When In₄P₂BiSb [#115] is calculated with DFT-PBEsol, the isotropic shear modulus μ (Hill approximation) is 20.56 GPa, the VRH Young's modulus is 54.24 GPa, the elastic stiffness coefficient c11 is 80.46 GPa, the elastic stiffness coefficient c12 is 29.93 GPa, the elastic stiffness coefficient c13 is 39.34 GPa and the elastic stiffness coefficient c33 is 70.59 GPa.

When AuKRbAs [#40] is calculated with OFR2 (remark: doubtful), the hole effective mass mh* harmonically averaged over directions is 1.834 m_0.

We ran SevenNet-l3i5 (machine-learned potential) on ordered Cd₀.₅Zn₀.₅Al₀.₅In₁.₅O₄ [#160] (remark: doubtful: the cell is unstable against strain in DFT) and found that its elastic stiffness coefficient c11 is 190.6 GPa, its elastic stiffness coefficient c12 is 151.3 GPa, its elastic stiffness coefficient c13 is 102.4 GPa, its elastic stiffness coefficient c33 is 185.8 GPa and its elastic stiffness coefficient c44 is 2.77 GPa.

We ran DFT-r2SCAN on Sc2Ti3Ir [R-3m] and found that its theoretical Eg is 0.00 eV.

We ran MACE-MPA-0 (machine-learned potential) on Mn6SSe2Te3 [Pm] (on the lattice of Mg6SSe2Te3) (remark: without LO-TO splitting) and found that its maximum zone-center phonon frequency (no LO-TO splitting) is 234 cm⁻¹.

We ran MS-PBEl on rock-salt GeC [Fm-3m] and found that its mean atomic volume is 10.4 Å^3/atom.

We ran DFT-PBEsol on PbBi2SnO6 [R3] and found that its a is 5.991 angstrom, its cell length c is 15.12 angstrom, its mass per unit volume is 8.906 g cm⁻³ and its mean distance to the closest neighbouring atom is 2.182 angstrom.

When Al₅ScN₆ [#156] is calculated with DFT-HSE06, the electron effective mass is 1.02 m_0.

We ran optB86b-vdW on B₂Al₄P₅As [#156] and found that its theoretical smallest direct gap is 0.616 eV.

We ran Tersoff (force field) on Ge2Si [I41/amd] (+2% biaxial strain in the (110) plane, other dimensions held) and found that its strain energy is 10.05 meV atom⁻¹ and its ⟨σ∥⟩ (tension positive) is 3.554 GPa.

We ran DFT-HSE06 on GeSi2 [I41/amd] (at 0.5 GPa) and found that its theoretical Eg is 1.07 eV.

We ran rSCAN on ZrNi6Al [P4/mmm] (remark: doubtful: it includes the strain energy of another functional's geometry) and found that its formation energy from the elements is -0.43 eV/atom.

We ran PBEsol+DMFT on RhLiS₂ [#164] and found that its maximum long-time d-shell magnetic moment in the paramagnetic phase is 0.000 μ_B and its instantaneous d-shell moment (maximum over sites) is 1.161 μ_B.

We ran WC on GaZnIr₂ [#225] and found that its mean atomic volume is 13.6 Å^3/atom.

We ran PET-MAD-S 1.6 (machine-learned potential) on PtTiSi [#189] and found that its formation energy from the elements is -1.02 eV/atom.

When In₂GeS [#166] is calculated with PET-MAD-S 1.6 (machine-learned potential), the mean atomic volume is 22.5 Å^3/atom.